Formula, System, Functional, Remark, Bader charge on Cu in the ground state [e], "Q_Bader of Cu (final state, incl. core-hole charge) [e]", Spread of the Cu 2p3/2 initial-state shifts across like atoms (highest minus lowest) [eV]
bare Cu(111), "surface Cu atom (bonded to 9 Cu, and to C of the adsorbate; 0.1 Å above the adsorbate-free surface's top heavy atom; one of 3 alike) beside intact adsorbed ScCp3, coverage 1.14 per nm²", r²SCAN on r²SCAN+rVV10 geometries, "partly dissociated, with a bond stretched by over 18%", 0.12, 0.61, 0.10